Simulation summary

| formula | case | method | remark | result |
|---|---|---|---|---|
| the aqueous cleavage of the Si-N bond of Si(NHSiH3)(NH2)2-NHSiH3 (a cluster model of silicon nitride) by HF with HCl | 3 further explicit waters, etchant at 1 mol/L, its parts already together, associative path | LC-ωPBE-D3(BJ)/SMD//B3LYP-D4 | this method missed its lab check | Gibbs energy of the third intermediate relative to the separated reactants (adduct, 25 °C) -129.7 kJ/mol; Gibbs energy of the fourth transition state relative to the separated reactants (Si-N breaks, 25 °C) -114.8 kJ/mol; Gibbs energy of the product complex relative to the separated reactants (25 °C) -130.5 kJ/mol |
| aqueous reaction of HF₂⁻ and NH₄⁺ with Si(NHSiH₃)F₂-NHSiH₃ (a model cluster for Si3N4) that breaks the Si–N bond | 3 further explicit waters, etchant at 1 mol/L, its parts already together, associative path | LC-ωPBE-D3(BJ)/SMD//B3LYP-D4 | this method missed its lab check | Gibbs energy of the third intermediate relative to the separated reactants (adduct, 25 °C) -27.3 kJ/mol; Gibbs energy of the fourth intermediate relative to the separated reactants (adduct, 25 °C) -28.5 kJ/mol; Gibbs energy of the fourth transition state relative to the separated reactants (Si-N breaks, 25 °C) -10.0 kJ/mol; Gibbs energy of the product complex relative to the separated reactants (25 °C) -34.3 kJ/mol |